Formula & Symmetry & System & Method & Remark & Surface energy [J/m2] \\
\hline
cubic Bi$_{13}$O$_{20}$ & I23, #197 & (111) slab & DFT (r2SCAN) & may be polar & 0.47 \\